- amorphous InGaZnO4 of low density (4.75 g/cm³), In atom (with a share of the trapped electrons; neighbours O at 2.11, 2.13 and 2.21 Å; nearest metal Zn at 2.53 Å; 1.99 Å from the defect) at an O vacancy (charge 0; the missing O was bonded to 1 In and 2 Zn; nearest metals In at 2.0 Å, Zn at 2.2 Å, Zn at 2.6 Å, Ga at 3.1 Å and Ga at 3.3 Å): HSE06 on r²SCAN geometries (remark: such values missed their lab check, which had only other elements; a learned potential made the glass; includes a lasting rearrangement of the glass; the sign means little, as η is near 1) quadrupole coupling C_Q of ¹¹⁵In -471 MHz, field-gradient asymmetry η 0.89